DFT results

- lone Ag atom adsorbed on Cu(111) with both in-plane lattice constants expanded by 1.5%: transition-state theory on r2SCAN+rVV10 (remark: not checked against measurements; only a scale, as the barrier is under 3 kT) rate constant k_hop(25 °C) per path, easiest direction 2e+11 s⁻¹, rate constant k_hop(100 °C) per path, easiest direction 2.9e+11 s⁻¹, rate constant k_hop(250 °C) per path, easiest direction 4.5e+11 s⁻¹, rate constant k_hop(400 °C) per path, easiest direction 5.6e+11 s⁻¹